MgPbP2 [I-42d] was studied in r2SCAN meta-GGA, where its atomic volume equals 26.4 A^3/atom.
Ti2W5 [Fmmm] (ε_biax = -2.25% in the (001) plane) was studied in EAM (force field), where its atomic volume equals 15.9 A^3/atom.